Mo-doped rutile GeO₂ (P42/mnm) with 6.25% of the Ge sites substituted (2.2×10²¹ cm⁻³), periodic neutral impurities, r2SCAN lattice of the undoped host, spin-orbit coupling neglected; DFT-r2SCAN (remark: not checked against measurements); second-lowest minority-spin Mo d conduction-band level, mean energy above the VBM: 4.20 eV; minimum of the second-lowest minority-spin Mo d-derived conduction-band level relative to the valence band maximum: 4.06 eV; top of the second-lowest minority-spin Mo d state within the conduction band, measured from the VBM: 4.32 eV; filling of the second minority-spin Mo d level counted up from the lowest, in the conduction band: 0.0 %; molybdenum fraction of the second-lowest minority-spin Mo d-derived level in the conduction band: 66 %